amorphous In-Zn oxide (In:Zn = 1:2), Zn atom (bonded to 4 O; 3.90 Å from the defect) at an O vacancy (charge +2; the missing O was bonded to 1 In and 3 Zn; nearest metals Zn at 2.0 Å, Zn at 2.2 Å, In at 2.4 Å, Zn at 2.7 Å and Zn at 3.3 Å)
functional: r²SCAN
remark: such values missed their lab check; a learned potential made the glass; includes a lasting rearrangement of the glass
⁶⁷Zn quadrupole coupling C_Q (eQV_zz/h): -27.7 MHz
quadrupole asymmetry parameter η: 0.84

Al substituting for Co at the coincidence interface of Si-terminated CoSi2(111) with N-terminated WC-type TaN(0001), Γ = 1/0.86 atoms/nm², 7:12 interface supercell, twisted by 10.9°, TaN lattice strained -2.2% and -2.2%
functional: GGA-PBEsol
remark: the same calculation in r2SCAN missed its lab check; an idealized interface, with no sites tried inside the TaN; a lower structure may exist; the clean interface may be only metastable; the conductor would break within itself first; the fracture surfaces are metastable
free-surface minus interface segregation energy per solute atom (Rice-Wang, negative = embrittling), with the solute on the TaN fracture surface: -0.83 eV

inward diffusion of F at the Si-terminated C54-TiSi2(111) surface, axes a < b < c, the most weakly bound atom of an adsorbed layer of 4.4 F atoms/nm² (3 per cell), with the others left on the surface, from its most stable site on the surface to that up to 2.15 Å deep
functional: rev-vdW-DF2
remark: not checked against measurements; the clean surface is partly reconstructed; metastable, as a structure with another adatom moved lies lower; a lower route may have been missed; the saddle leads to a state with another adatom moved
zero-point-exclusive overall barrier height: 2.73 eV
ZPE correction to Ea: 0 eV
ν0(300 °C): 6.9e+11 s⁻¹

gas-phase reaction Sr(OtBu)2 → Sr(OH)(OtBu) + Me2C=CH2
functional: PBE0-D3(BJ)
magnitude of the imaginary frequency at the transition state: 1111 cm⁻¹
TS C-H bond distance (cleaving bond): 1.630 Å
TS O-C bond distance (cleaving bond): 1.524 Å
O-H distance of the forming bond at the TS: 1.096 Å

hydrogenated amorphous carbon (a-C:H) with 36% H (modelled as C96H54), one Kr atom, at one cell's bottleneck, in a ring of 17 C atoms, centred 1.51 Å from the nearest atom of the undisturbed glass, closest contact Kr to H 2.21 Å
functional: r2SCAN+rVV10
remark: the glass is a bond-switching model
jump distance: 5.1 Å
maximum host-atom displacement between the endpoints of the migration step: 1.3 Å
energy barrier for that single jump from its higher-energy side at coarser settings: 1.55 eV
single-hop migration barrier from the deeper site (coarser settings): 2.28 eV

hydroxylated (1̄11) surface of monoclinic HfO₂ with 2.3 terminal OH/nm² and 2.3 bridging OH/nm², band of the O-H stretch of OH bonded to Hf (one mode per cell) at the reacting site before the step O-H* + WF6 → O-WF5* + HF, cell covering 1.3 square nanometres
functional: rev-vdW-DF2
remark: not checked against measurements
infrared band strength per cell for out-of-plane polarisation: 12 km/mol

cluster of 5 In atoms on the bare MgO(100) surface, lowest-energy structure lying parallel to the surface
functional: r2SCAN+rVV10
shortest In-In bond length in the cluster: 2.93 Å
shortest bond length to surface O: 2.43 Å
Bader net charge on the supported cluster (positive = electron-deficient): -0.21 e
Σm_Hirshfeld over the cluster atoms (spin only): 0.8 Bohr magnetons
cluster adhesion energy referenced to the unrelaxed gas-phase cluster in its supported shape (positive means bound): 3.09 eV

reaction AlCpCl2* → AlCl2* + (Cp)* on Al/Ni-terminated NiAl(110)
functional: rev-vdW-DF2
stretched Al-C bond length in the TS geometry (bond breaking): 2.75 Å
ν‡ (magnitude of the imaginary frequency, fixed slab): 44 cm⁻¹
net Bader charge on the adsorbate in the activated complex: -0.60 e
ΔE_ZPE‡ for the forward reaction: -0.04 eV

tetragonal SrTiO3 (space group I4/mcm), Al on Ti's site, charge 0, spin 1/2, about C1 symmetry, nucleus: Ti with 6 O at 1.82 to 2.16 Å, 2.16 Å from the atom with the most spin
functional: PBEsol on HSE06 geometries
remark: this charge is never the stable one; some of the distortion may be the host's own
isotropic hyperfine parameter a for ⁴⁷Ti: 1.64 MHz
titanium-47 axial hyperfine parameter b, defined by A∥ = a + 2b: -0.08 MHz
site spin magnetisation (Voronoi-cell integration): -0.015 electrons

V_O defect in the interface region of a-HfO₂ on a-InGa₃Zn₂O₈, 5.5 Å into the amorphous HfO2 from interface 2, total charge 0, reaction: the O vacancy + H2 → 2 H on its cations
functional: r2SCAN+rVV10
remark: one path at one site in one model; the H2 is bound to the site; may include a change elsewhere in the stack; more than one step, with one saddle converged; a lower spin state wasn't relaxed; not checked against measurements
transition-state energy relative to the isolated neutral site and gas-phase H₂: 0.81 eV

α-AlF3(11-20), ligand transfer F* + Al(CH3)3 → CH3* + AlF(CH3)2, which hands CH3 to a top Al atom (originally bonded to 5 F), 1.39 nm² cell
functional: HSE06-D3(BJ)//r2SCAN+rVV10
remark: r2SCAN+rVV10 missed its lab check on barriers; a higher saddle may lie on the way
reaction barrier with respect to the adsorbed reactant: 0.26 eV
energy of the transition state relative to the isolated reactants: -1.67 eV
backward barrier from the adsorbed product state: 0.41 eV
overall barrier including desorption (largest rise from any state to a later one): 1.77 eV

H-decorated O vacancy near the interface of amorphous Al₂O₃ on amorphous InGaZn₄O₇, in the amorphous Al₂O₃, 0.7 Å away from interface 1
functional: r²SCAN
remark: one site in one model; a metastable level in HSE06; the passivant doesn't stay bonded at the defect; includes a wider rearrangement of the stack; its depth differs with its charge; the same calculation in HSE06 missed its lab check
(+2/+1) charge transition level above the VBM of amorphous InGaZn₄O₇: 0.22 eV